crystal	case	method	remark	result
V_O near the a-HfO2/a-InGaZn4O7 interface	2.9 Å into the amorphous InGaZn4O7 from interface 2, total charge 0, reaction: the O vacancy + H2 → 2 H on its cations	r2SCAN+rVV10	one path at one site in one model; not checked against measurements	ETS − E(site⁰) − E(H2, gas) 0.90 eV; ΔEFS vs. neutral site + H2(g) -0.50 eV
a regular Si-Si bond near the interface of SiO2 on Si0.75Ge0.25(001) strained to Si	1.6 Å into the Si0.75Ge0.25 from interface 1, total charge 0, reaction: Si-Si + H2 → Si-H + H-Si	r2SCAN+rVV10	one path at one site in one model; not checked against measurements	ETS − E(site⁰) − E(H2, gas) 2.24 eV; ΔEFS vs. neutral site + H2(g) 0.68 eV
a regular Ge-Ge bond near the interface of GeO2 on Ge(001)	1.1 Å into the Ge from interface 1, total charge 0, reaction: Ge-Ge + H2 → Ge-H + H-Ge	DFT-HSE06	one path at one site in one model; not checked against measurements	ETS − E(site⁰) − E(H2, gas) 2.99 eV; ΔEFS vs. neutral site + H2(g) 1.36 eV
an O vacancy near the interface of Si4O5N2 on Si(001)	4.7 Å into the amorphous Si4O5N2 from interface 1, total charge 0, reaction: among the atoms of Si-Si + H2, a step that breaks H-H and forms Si-H and Si-H	DFT-HSE06	one path at one site in one model; a more direct path may be much lower; may include a change elsewhere in the stack; not checked against measurements	ETS − E(site⁰) − E(H2, gas) 1.31 eV
an O vacancy near the interface of amorphous HfO2 on amorphous In3GaZn2O8	1.4 Å into the amorphous HfO2 from interface 2, total charge 0, reaction: the O vacancy + H2 → 2 H on its cations	RPBE	one path at one site in one model; the H2 is bound to the site; not checked against measurements	ETS − E(site⁰) − E(H2, gas) 1.54 eV; ΔEFS vs. neutral site + H2(g) 0.44 eV
an O vacancy near the interface of HfO2/SiO2 on Si0.75Ge0.25(001) strained to Si	2.6 Å into the amorphous SiO2 from interface 1, the upper (001) face of Si0.75Ge0.25 against SiO2, total charge 0, reaction: among the atoms of Si-Si + H2, a step that breaks H-H and forms Hf-O, Si-H and Si-H	r2SCAN+rVV10	one path at one site in one model; a more direct path may be much lower; not checked against measurements	ETS − E(site⁰) − E(H2, gas) 1.62 eV
V_O near the a-HfO2/a-In2O3 interface	6.5 Å into the amorphous In2O3 from interface 1, total charge 0, reaction: the O vacancy + H2 → 2 H on its cations	RPBE	one path at one site in one model; more than one step, with one saddle converged; not checked against measurements	ETS − E(site⁰) − E(H2, gas) 1.68 eV
V_O near the a-ZrO2/a-Al2O3 interface	0.1 Å into the amorphous Al2O3 from interface 1, total charge 0, reaction: the O vacancy + H2 → 2 H on its cations	r2SCAN+rVV10	one path at one site in one model; the H2 is bound to the site; a doubtful saddle; no saddle lies above both ends; not checked against measurements	ETS − E(site⁰) − E(H2, gas) 0.60 eV